hexagonal CdCaGeP2 (space group P63mc, #186)
functional: DFT-PBEsol
volume: 23 Å³/atom

AgCl (space group P63mc)
functional: HSE06@PBE
theoretical lowest direct bandgap: 2.612 eV
experimental value: AgCl (phase not stated): smallest direct gap 5.46 eV (4.2 K, exciton peak plus binding energy, optical absorption)

orthorhombic Cu3Ir (space group Cmmm, #65), at a pressure of 4 GPa
functional: DFT-PBEsol
DOS near EF (about ±0.2 eV): 0.538 states/eV per atom
avg. Fermi velocity vF: 5.186 10⁵ m/s

hexagonal Co6ZrSi6 (space group P6/mmm, #191)
functional: DFT-PBEsol
volume: 12 Å³/atom